Simulation summary

## rock-salt HfN (Fm-3m)
PBE results
density of states within about 0.2 eV of the Fermi energy: 0.310 states/eV per atom
mean Fermi velocity ⟨v_F⟩: 10.70 10⁵ m/s
VRH shear modulus G: 159.7 GPa
polycrystalline Young's modulus (Hill): 400.8 GPa
single-crystal elastic constant C11: 595.2 GPa
single-crystal elastic constant C12: 111.0 GPa
experiment: shear modulus = 174 GPa (rock salt), Young's modulus = 420 GPa (ceramic, 298 K, stoichiometric, porosity unknown), C11 = 679 GPa (rock salt), C12 = 119 GPa (rock salt)